formula  case  functional  remark  mean ICOHP of the intact back bonds to Cu, O before the modification (surface Cu bonded to 1 Cl of the added atoms) [eV]  mean ICOHP of the intact back bonds to Cu, O after the modification (surface Cu bonded to 1 Cl of the added atoms) [eV]
HCl/Cu₂O(111) (2.4 molecules nm⁻² adsorbed on the clean surface)  A = 1.24 nm² per surface cell  r2SCAN+rVV10  a rebuilt layer, which a real surface needn't reach; from a provisional projection  -1.35  -1.15